## La3AgN (lanthanum silver nitride) [Pnma], (001) slab
r2SCAN results
E_vac − E_F: 2.37 eV

## La2IrCu3 [Pmmn]
r2SCAN results
average vacancy-set energy: 1.28 eV

## ε-cobalt monosilicide, temperature: 300, doping: 20
scattering in proportion to the density of states in r²SCAN results
Seebeck coefficient α with DOS-proportional scattering at an n-type carrier density of 10²⁰ cm⁻³ and 300 K: -76 μV/K
Seebeck coefficient at 300 K and a hole concentration of 10²⁰ cm⁻³ (scattering rate proportional to the DOS): -89 μV/K

## Y3Pd(PO4)4 [P1]
r2SCAN results
mean atomic volume: 11.5 A^3/atom